Computed values

crystal  space group  case  functional  remark  result
HfSnTe4  -  sheet  DFT-r2SCAN  -  mean distance to the nearest neighbour 2.901 Å; height between the outermost atoms 3.500 Å; lattice constant a 3.982 Å; lattice constant b 7.244 Å; mean distance from the Te site to its 3 nearest neighbours 2.933 Å
cadmium orthosilicate  I4/mmm  at the lattice parameters of Ca2SiO4  DFT-PBE  -  mean distance to the nearest neighbour 1.941 Å; mean distance from the Cd site to its 9 nearest neighbours 2.511 Å
ScHfIr4  F-43m  on the lattice of ScHfCo4  DFT-PBEsol  -  mean distance to the nearest neighbour 2.526 Å; mean distance from the Ir site to its 6 nearest neighbours 2.391 Å
PdCoMn  I4mm  -  DFT-PBEsol  doubtful  mean distance to the nearest neighbour 2.459 Å
RuTiCa2O6  P4/mmm  at the lattice parameters of Sr2TiRuO6  DFT-PBE  -  mean distance to the nearest neighbour 2.116 Å; mean distance from the Ca site to its 12 nearest neighbours 2.790 Å
Ge2SiN4  Cc  +2.4% [100]/[010] shear strain  DFT-PBE  -  mean distance to the nearest neighbour 1.793 Å; shortest distance from Si to its first shell of neighbours 1.751 Å; longest distance from Si to its first shell of neighbours 1.794 Å
SnCuNiCo  P21/m  +1.5% axial strain along [001] at fixed cross-section  DFT-PBE  -  mean distance to the nearest neighbour 2.576 Å; shortest distance from Ni to its first shell of neighbours 2.549 Å; longest distance from Ni to its first shell of neighbours 2.954 Å
HfMoS4  -  sheet, on the lattice of TiMoS4  DFT-PBEsol  -  mean distance to the nearest neighbour 2.419 Å; height between the outermost atoms 3.275 Å; mean distance from the Hf site to its 6 nearest neighbours 2.494 Å
Sn2TaHfS8  -  sheet, -1.5% equibiaxial in-plane strain  DFT-PBEsol  -  mean distance to the nearest neighbour 2.493 Å; height between the outermost atoms 3.069 Å; shortest distance from Hf to its first shell of neighbours 2.515 Å; longest distance from Hf to its first shell of neighbours 2.557 Å
PtVS2Se2  C2/m  +3% axial strain along [001] at fixed cross-section  PBE+D3(BJ)  -  mean distance to the nearest neighbour 2.432 Å; shortest distance from Pt to its first shell of neighbours 2.396 Å; longest distance from Pt to its first shell of neighbours 2.561 Å
HfTiS2Se2  -  sheet, +2.4% uniaxial strain along a shortest lattice vector, other dimensions held  DFT-PBE  -  mean distance to the nearest neighbour 2.517 Å; height between the outermost atoms 2.988 Å; shortest distance from Se to its first shell of neighbours 2.562 Å; longest distance from Se to its first shell of neighbours 2.702 Å
GeSi2N4  Pm  +3% [010]/[100] shear strain  DFT-PBE  -  mean distance to the nearest neighbour 1.763 Å; shortest distance from N to its first shell of neighbours 1.726 Å; longest distance from N to its first shell of neighbours 1.850 Å